## rhombohedral Bi2Se3 (R-3m), Ti on Bi's site
r²SCAN+rVV10 results
nearest-neighbour Ti–Se distance, charge state +1: 2.55 Å
titanium displacement from the lattice site in the +1 charge state: 0.19 Å